{"formula": "Cs2HfTa3O9F3", "sg": "P2_13, #198", "xc": "DFT-r2SCAN", "modulus of elasticity in shear [GPa]": 59, "Young's modulus [GPa]": 147}
{"formula": "FeCo3B2", "sg": "Fmm2, #42", "xc": "DFT-r2SCAN", "modulus of elasticity in shear [GPa]": 131, "Young's modulus [GPa]": 339}